Computed values

When a vanadium-on-Ag substitution (site 1 of 2) in Ag$_{3}$PSe$_{4}$ (Pmn2$_{1}$, no. 31) (8.33% V) is calculated with HSE, the theoretical largest energy gap near the Fermi level is 1.221 eV and the theoretical energy separation between the highest filled and lowest empty states is 1.221 eV. We ran GGA-PBEsol on an Y-on-Ca substitution in Ca$_{2}$MgCu$_{4}$Si$_{3}$ (C222, no. 21) (1 in 6) and found that its ΔE$_{sub}$ is -0.86 eV. When Y$_{3}$RuO$_{7}$ (C222$_{1}$, no. 20) is calculated with r2SCANh (remark: not the ground state), the theoretical largest energy gap near the Fermi level is 1.925 eV, the theoretical energy separation between the highest filled and lowest empty states is 1.925 eV and the highest spin moment of any atom is 1.848 Bohr magnetons. When the (110) surface of Zr (Fm-3m) (4.7 Å film) is calculated with HISS, the electronic density of states near the Fermi level (within about 0.2 eV) is 0.373 states/eV per atom. We ran PET-MAD-S 1.6 (machine-learned potential) on Na$_{4}$MoN$_{2}$SO (P1, no. 1) and found that its mean atomic volume is 17.5 Å^3/atom. We ran r²SCAN on a Nb-on-vanadium substitution in Ta$_{2}$V$_{3}$Co (R-3m, no. 166) (1 in 12) and found that its a-axis lattice constant is 4.951 Å, its length of lattice vector c is 12.29 Å, its ⟨d$_{NN}$⟩ (dopant site, 6-fold coordination) is 2.539 Å and its volume change per atom is 1.607 %. When neutral H in an interstitial position in VSi$_{2}$ (I4/mmm, no. 139) (27-atom cell) is calculated with GGA-PBEsol, the electronic density of states near the Fermi level (within about 0.4 eV) is 0.396 states/eV per atom. When Ag$_{5}$Cu$_{4}$ (P-3m1, no. 164) is calculated with GAM, the electronic density of states near the Fermi level (within about 0.2 eV) is 0.268 states/eV per atom.